compound & symmetry & case & method & remark & result \\
\hline
Sc5Ru & C2/m & (100) surface & r2SCAN+rVV10 & - & E$_{vac}$ − E$_{F}$ 3.14 eV \\
tetragonal RuAl$_{3}$ (111) & P4$_{2}$/mnm & - & r2SCAN+rVV10 & - & E$_{vac}$ − E$_{F}$ 4.40 eV \\
Sc3TaRu4 & I4/mmm & (101) surface & r²SCAN & - & γ$_{surf}$ 2.45 J/m2 \\
monoclinic ZrCu & Cm & - & r²SCAN & the magnetic order is undecided & net magnetic moment μ 0.04 Bohr magnetons per atom \\
orthorhombic Ba$_{3}$Ag$_{11}$ & Immm & - & r2SCAN-L & - & formation energy from the elements -0.19 eV per atom \\
I-copper(I) tetrathiomolybdate & - & - & r2SCAN+D4 & - & theoretical density 3.99 g/cm³; E$_{compound}$ − E$_{competing}$ phases 59 meV atom⁻¹ \\
monoclinic Be$_{2}$Si$_{2}$AsP$_{3}$ & C2 & gap: HSE06, wavelength: 589, thickness: 500 & an independent-particle absorption spectrum (r2SCAN, shifted to HSE06's gap) & - & calculated energy of the absorption threshold above the fundamental gap 1.39 eV; 589 nm refractive index 3.18; Δn at 589 nm 0.036 \\
α-strontium metasilicate & C2/c & Cl interstitial ($\mathrm{Cl_{i}}$) & the study of a defect (r2SCAN, against HSE06's band edges) & - & ΔH$_{f}$ of the defect at E$_{F}$ = E$_{VBM}$ + E$_{g}$/2 in its most favorable growth limit 1.07 eV; interstitial E$_{f}$ at E$_{F}$ = E$_{g}$/2 (elemental chemical potential) -0.18 eV \\
orthorhombic V$_{5}$Ge & Cmmm & - & r²SCAN & - & net magnetic moment μ 0.00 Bohr magnetons per atom \\
monoclinic Ba$_{2}$(O$_{2}$)F$_{2}$ (20-1) & C2/m & - & r²SCAN & - & γ$_{surf}$ 0.36 J/m2 \\
orthorhombic NaTaO3 & Pnma & (012) surface & r²SCAN & - & γ$_{surf}$ 1.28 J/m2 \\
Sr2Al2SiO7 & Cmm2 & - & r²SCAN & - & net magnetic moment μ 0.00 Bohr magnetons per atom \\